According to DFT (r2SCAN), Ag2MgHfO4 (P2/m) has a magnetic moment of 0.00 μB per atom.
At the DFT (r2SCAN) level, the (110) surface of Bi2Pt2O7 (Fd-3m) shows an ionization energy of 5.04 eV.